First-principles data

| Compound | Case | Functional | Remark | Result |
|---|---|---|---|---|
| ordered GeS₀.₅Se₀.₅ | neutral Ge on the S site in a sheet, 36 atoms/cell | PBEsol | doubtful | work function φ 4.48 eV |
| B1 lithium chloride | - | r2SCAN | doubtful | highest Gamma-point phonon wavenumber of the calculated cell 284.5 1/cm |